Relaxed structures from a DFT study of ZrCl4 adsorbed on AlN(0001), with OH on three in four of the top Al atoms and H2O on the rest

They can include metastable forms and reference structures, such as a clean host or a free molecule. Learned potentials proposed many of the starting structures, and made any amorphous part.

A slab (Al48Cl4H24N48O12Zr), relaxed in r2SCAN+rVV10 with the first 57 atoms held:
137
Lattice="10.7517 0 0 -5.3759 9.3113 0 0 0 32" pbc="T T F"
H 1.787 0.009 5.001
H -0.886 1.552 5
H 1.787 3.095 5.001
H 7.163 3.113 5
H 4.49 4.656 5.001
H 1.786 6.216 5.001
H 7.163 6.199 5.001
H -0.886 7.76 5.001
H 1.787 9.302 5.001
N 7.169 0.002 6.023
N 4.48 1.552 6.023
N 9.854 1.552 6.022
N 1.793 3.105 6.023
N 7.169 3.102 6.023
N -0.896 4.656 6.023
N 4.478 4.656 6.023
N -3.583 6.209 6.023
N 1.793 6.206 6.023
N -0.898 7.76 6.023
N 4.48 7.759 6.023
N -3.583 9.31 6.023
Al 3.62 0.064 6.588
Al 0.896 1.552 6.617
Al 6.199 1.552 6.587
Al 3.621 3.04 6.587
Al -1.756 3.167 6.588
Al 0.823 4.655 6.587
Al 6.272 4.655 6.618
Al -1.755 6.144 6.587
Al 3.62 6.271 6.587
Al 0.896 7.76 6.617
Al 6.199 7.759 6.587
Al 3.621 9.248 6.588
N 3.584 0 8.482
N 8.96 0 8.482
N 0.896 1.552 8.482
N 6.272 1.552 8.482
N -1.792 3.104 8.482
N 3.584 3.104 8.482
N 0.896 4.656 8.482
N 6.272 4.656 8.482
N -1.792 6.207 8.482
N 3.584 6.207 8.482
N -4.48 7.759 8.482
N 0.896 7.759 8.482
Al 1.792 0 9.071
Al 7.168 0 9.071
Al -0.896 1.552 9.071
Al 4.48 1.552 9.071
Al 1.792 3.104 9.071
Al 7.168 3.104 9.071
Al -0.896 4.656 9.071
Al 4.48 4.656 9.071
Al -3.584 6.207 9.071
Al 1.792 6.207 9.071
Al -0.896 7.759 9.071
Al 4.48 7.759 9.071
N -0.898 1.556 10.946
N 1.8 3.096 10.949
N 7.163 6.197 10.948
N -0.892 7.765 10.95
N 1.79 0.002 10.952
N 7.168 0.001 10.955
N 4.482 1.55 10.963
N 7.162 3.109 10.954
N -0.89 4.655 10.954
N 4.472 4.653 10.958
N 1.79 6.214 10.951
N 4.482 7.758 10.95
Al -1.792 6.212 11.541
Al 3.583 0.003 11.574
Al 8.966 -0.001 11.565
Al 0.89 1.558 11.563
Al 6.273 1.556 11.579
Al 3.585 3.097 11.6
Al 8.955 3.104 11.564
Al 0.912 4.647 11.559
Al 6.257 4.651 11.577
Al 3.582 6.211 11.575
Al 0.898 7.764 11.568
Al 6.272 7.755 11.552
N 0.877 1.547 13.429
N -1.796 3.119 13.449
N 0.92 4.642 13.435
N -1.795 6.216 13.415
N -4.464 7.745 13.433
N 3.595 9.309 13.439
N 6.289 1.555 13.467
N 3.588 3.083 13.492
N 6.246 4.658 13.457
N 3.569 6.225 13.455
N 0.894 7.771 13.453
N -1.809 9.298 13.465
Al 1.77 0.002 13.991
Al -0.879 4.67 13.972
Al 1.781 6.208 14.045
Al 7.171 6.197 14.001
Al -0.897 7.75 14.048
Al 1.807 9.309 14.029
Al 4.491 1.525 14.114
Al 9.848 1.561 14.063
Al 1.787 3.075 14.11
Al 7.163 3.118 14.074
Al 4.446 4.665 14.096
Al 4.488 7.758 14.07
O -0.836 4.868 15.724
O 7.448 0.089 15.819
O 4.505 1.152 15.808
O 9.556 1.435 15.788
O 1.584 2.705 15.802
O 7.034 3.416 15.816
O 4.194 4.91 15.806
O 7.114 5.951 15.811
O 1.636 6.211 15.819
O -0.818 7.584 15.812
O 4.712 7.864 15.81
O -3.888 9.281 15.808
H 8.349 0.536 16.046
H 7.064 4.935 16.001
H -4.758 8.776 16.032
H 1.489 0.899 16.158
H 2.438 5.843 16.239
H -1.114 4.124 16.322
H 4.709 7.025 16.289
H -0.897 8.451 16.254
H 5.058 1.597 16.452
H -0.833 1.981 16.5
H 7.588 2.992 16.482
H 1.849 3.256 16.549
H 4.487 4.305 16.489
H -3.117 6.374 16.543
H 1.681 8.909 16.594
Zr -0.028 6.037 17.337
Cl -1.105 3.657 18.178
Cl -2.161 6.764 18.343
Cl 0.893 8.172 18.251
Cl 1.848 4.948 18.448

A slab (Al48Cl4H24N48O12Zr), relaxed in r2SCAN+rVV10 with the first 57 atoms held:
137
Lattice="10.7517 0 0 -5.3759 9.3113 0 0 0 32" pbc="T T F"
H 1.787 0.009 5.001
H -0.886 1.552 5
H 1.787 3.095 5.001
H 7.163 3.113 5
H 4.49 4.656 5.001
H 1.786 6.216 5.001
H 7.163 6.199 5.001
H -0.886 7.76 5.001
H 1.787 9.302 5.001
N 7.169 0.002 6.023
N 4.48 1.552 6.023
N 9.854 1.552 6.022
N 1.793 3.105 6.023
N 7.169 3.102 6.023
N -0.896 4.656 6.023
N 4.478 4.656 6.023
N -3.583 6.209 6.023
N 1.793 6.206 6.023
N -0.898 7.76 6.023
N 4.48 7.759 6.023
N -3.583 9.31 6.023
Al 3.62 0.064 6.588
Al 0.896 1.552 6.617
Al 6.199 1.552 6.587
Al 3.621 3.04 6.587
Al -1.756 3.167 6.588
Al 0.823 4.655 6.587
Al 6.272 4.655 6.618
Al -1.755 6.144 6.587
Al 3.62 6.271 6.587
Al 0.896 7.76 6.617
Al 6.199 7.759 6.587
Al 3.621 9.248 6.588
N 3.584 0 8.482
N 8.96 0 8.482
N 0.896 1.552 8.482
N 6.272 1.552 8.482
N -1.792 3.104 8.482
N 3.584 3.104 8.482
N 0.896 4.656 8.482
N 6.272 4.656 8.482
N -1.792 6.207 8.482
N 3.584 6.207 8.482
N -4.48 7.759 8.482
N 0.896 7.759 8.482
Al 1.792 0 9.071
Al 7.168 0 9.071
Al -0.896 1.552 9.071
Al 4.48 1.552 9.071
Al 1.792 3.104 9.071
Al 7.168 3.104 9.071
Al -0.896 4.656 9.071
Al 4.48 4.656 9.071
Al -3.584 6.207 9.071
Al 1.792 6.207 9.071
Al -0.896 7.759 9.071
Al 4.48 7.759 9.071
N 1.786 0.001 10.945
N 7.159 3.105 10.949
N 7.17 6.199 10.947
N -0.895 7.762 10.95
N 7.171 0 10.955
N -0.895 1.552 10.954
N 4.48 1.556 10.957
N 1.799 3.106 10.954
N -0.892 4.651 10.953
N 4.481 4.654 10.958
N 1.79 6.212 10.951
N 4.479 7.758 10.956
Al 3.578 0.008 11.551
Al 0.901 1.558 11.553
Al 6.271 1.553 11.578
Al 3.59 3.106 11.595
Al 8.946 3.104 11.562
Al 0.902 4.658 11.568
Al 6.27 4.655 11.585
Al -1.79 6.202 11.555
Al 3.584 6.205 11.576
Al 6.274 7.748 11.559
Al 0.896 7.762 11.562
Al 3.587 9.308 11.572
N 3.559 0 13.428
N 0.907 1.558 13.426
N 8.94 3.102 13.438
N -1.771 6.2 13.435
N -4.466 7.741 13.433
N 0.882 7.771 13.439
N 8.967 0 13.469
N 6.27 1.539 13.462
N 3.589 3.1 13.495
N 0.905 4.659 13.453
N 6.274 4.661 13.456
N 3.571 6.211 13.455
Al -0.885 1.568 14.003
Al -0.891 4.639 14.022
Al -0.909 7.763 13.983
Al -3.602 9.307 14
Al 1.789 9.31 14.038
Al 4.477 1.532 14.089
Al 1.788 3.103 14.066
Al 7.146 3.107 14.11
Al 4.487 4.674 14.103
Al -3.565 6.188 14.073
Al 1.785 6.217 14.066
Al 4.492 7.74 14.064
O 4.33 1.155 15.801
O -0.742 1.69 15.758
O 1.559 3.084 15.826
O 6.867 3.158 15.814
O -0.885 4.545 15.802
O 4.455 4.829 15.833
O -3.174 6.221 15.796
O 1.733 6.574 15.784
O 4.722 7.843 15.81
O -1.119 7.877 15.809
O 1.729 8.991 15.815
O -3.852 9.112 15.803
H 1.732 7.892 15.991
H -4.706 8.541 15.993
H -1.931 7.387 16.117
H -1.138 8.859 16.067
H -1.635 5.05 16.178
H 9.493 1.076 16.322
H 5.111 4.281 16.285
H 4.513 7.049 16.319
H 4.843 1.65 16.448
H 2.271 3.482 16.354
H 1.564 0.5 16.5
H 7.325 2.706 16.54
H 6.966 5.912 16.469
H 7.508 0.191 16.559
H 1.725 5.983 16.561
Zr -0.216 3.139 17.357
Cl 8.402 1.432 18.017
Cl 1.528 4.679 18.235
Cl 1.056 1.328 18.403
Cl -1.709 4.519 18.651

A slab (Al48Cl4H24N48O12Zr), relaxed in r2SCAN+rVV10 with the first 57 atoms held:
137
Lattice="10.7517 0 0 -5.3759 9.3113 0 0 0 32" pbc="T T F"
H 1.787 0.009 5.001
H -0.886 1.552 5
H 1.787 3.095 5.001
H 7.163 3.113 5
H 4.49 4.656 5.001
H 1.786 6.216 5.001
H 7.163 6.199 5.001
H -0.886 7.76 5.001
H 1.787 9.302 5.001
N 7.169 0.002 6.023
N 4.48 1.552 6.023
N 9.854 1.552 6.022
N 1.793 3.105 6.023
N 7.169 3.102 6.023
N -0.896 4.656 6.023
N 4.478 4.656 6.023
N -3.583 6.209 6.023
N 1.793 6.206 6.023
N -0.898 7.76 6.023
N 4.48 7.759 6.023
N -3.583 9.31 6.023
Al 3.62 0.064 6.588
Al 0.896 1.552 6.617
Al 6.199 1.552 6.587
Al 3.621 3.04 6.587
Al -1.756 3.167 6.588
Al 0.823 4.655 6.587
Al 6.272 4.655 6.618
Al -1.755 6.144 6.587
Al 3.62 6.271 6.587
Al 0.896 7.76 6.617
Al 6.199 7.759 6.587
Al 3.621 9.248 6.588
N 3.584 0 8.482
N 8.96 0 8.482
N 0.896 1.552 8.482
N 6.272 1.552 8.482
N -1.792 3.104 8.482
N 3.584 3.104 8.482
N 0.896 4.656 8.482
N 6.272 4.656 8.482
N -1.792 6.207 8.482
N 3.584 6.207 8.482
N -4.48 7.759 8.482
N 0.896 7.759 8.482
Al 1.792 0 9.071
Al 7.168 0 9.071
Al -0.896 1.552 9.071
Al 4.48 1.552 9.071
Al 1.792 3.104 9.071
Al 7.168 3.104 9.071
Al -0.896 4.656 9.071
Al 4.48 4.656 9.071
Al -3.584 6.207 9.071
Al 1.792 6.207 9.071
Al -0.896 7.759 9.071
Al 4.48 7.759 9.071
N 1.788 0.003 10.943
N 9.848 1.559 10.947
N 1.797 3.098 10.948
N -0.893 4.652 10.95
N -3.58 6.204 10.94
N 4.481 7.76 10.946
N 4.48 1.557 10.954
N 7.161 3.106 10.953
N 4.48 4.655 10.962
N 1.789 6.21 10.963
N -0.881 7.759 10.959
N 1.785 9.302 10.963
Al 3.584 0.005 11.547
Al 8.962 0.001 11.557
Al 0.887 1.557 11.554
Al 6.269 1.554 11.576
Al 3.581 3.099 11.59
Al 8.95 3.112 11.578
Al 0.897 4.643 11.569
Al 6.277 4.663 11.573
Al -1.789 6.202 11.557
Al 3.587 6.214 11.564
Al -4.477 7.752 11.55
Al 0.902 7.752 11.599
N 8.959 0.001 13.428
N 0.871 1.546 13.418
N 0.906 4.63 13.44
N 6.278 4.683 13.445
N -1.78 6.209 13.426
N 3.593 6.228 13.448
N -4.469 7.753 13.42
N -1.805 9.307 13.417
N 6.268 1.54 13.46
N 3.581 3.101 13.491
N 8.935 3.124 13.463
N 0.907 7.739 13.538
Al 1.776 0 13.97
Al 7.183 0.007 14.036
Al 9.835 1.568 14.041
Al 4.486 4.674 14.016
Al -0.919 7.754 14.008
Al 4.471 1.533 14.099
Al 1.768 3.076 14.104
Al 7.136 3.12 14.086
Al -0.885 4.665 14.07
Al 1.826 6.145 14.064
Al -3.562 6.222 14.078
Al 4.504 7.777 14.052
O 1.57 0.078 15.796
O 7.434 0.175 15.84
O 4.4 1.118 15.792
O 9.532 1.478 15.79
O 1.641 2.672 15.8
O 6.791 3.294 15.795
O -0.647 4.749 15.79
O 4.588 4.746 15.795
O 2.048 5.805 15.812
O -3.226 6.39 15.792
O -1.111 7.887 15.825
O 4.795 7.871 15.771
H 8.334 0.731 15.992
H 5.415 4.229 16.048
H -4.642 8.882 16.042
H 1.527 1.056 16.061
H -1.954 7.387 16.08
H -1.155 8.884 16.06
H 1.176 5.579 16.206
H -1.078 2.28 16.307
H -1.382 5.027 16.347
H 6.78 2.568 16.423
H 4.334 1.735 16.54
H 6.845 6.367 16.481
H 4.179 8.037 16.5
H 1.452 3.233 16.564
H 2.004 8.8 16.553
Zr 3.483 5.34 17.501
Cl 2.707 7.691 18.132
Cl 4.217 3.107 18.258
Cl 1.375 4.615 18.482
Cl 5.552 6.132 18.469
